Computed values

B₂SbP in P4̄m2 by PET-MAD-S 1.6+D3(BJ) (machine-learned potential) → energy of mixing from BP and BSb in the F-43m structure 144.4 meV/atom